orthorhombic MgPd<sub>2</sub>As (Cmcm), (001) face, 10.8 Å thick film by mBEEF -> density of states within about 0.2 eV of the Fermi energy 0.479 states/eV per atom
triclinic Ga<sub>2</sub>AlPSb<sub>2</sub> (P1) by TASK -> calculated largest gap near E<sub>F</sub> 1.048 eV, calculated energy gap between occupied and unoccupied states 1.048 eV
monoclinic ScAlN<sub>2</sub> (Pm), germanium substitutional on aluminum (GeAl) (site 3 of 4), 1 in every 8 substituted by PET-MAD-S 1.6 (machine-learned potential) -> energy of substitution 2.4 eV
orthorhombic Bi<sub>2</sub>Al<sub>4</sub>O<sub>9</sub> (Pbam), zinc substitutional on bismuth (ZnBi), 1 in every 4 substituted by GGA-PBEsol -> total magnetization of the cell 0.963 μ_B, highest spin moment of any atom 0.153 μ_B